Calculations on SrAg2SiTe3Se in P1 with HSE12 yield a theoretical band gap E<sub>g</sub> of 0.7 eV.

Calculations on Sr<sub>2</sub>Ca<sub>2</sub>Sb<sub>2</sub>S in I4/mmm with DFT (PBEsol) yield an electron effective mass of 0.24 m0.

Calculations on TiVO<sub>4</sub> in Pmc2<sub>1</sub> with SevenNet-0 (machine-learned potential) yield a bulk modulus K of 69 GPa.

With MACE-MPA-0 (machine-learned potential), we obtain for Fe<sub>4</sub>CoAl<sub>2</sub> in R-3m a formation energy of -0.3 eV per atom.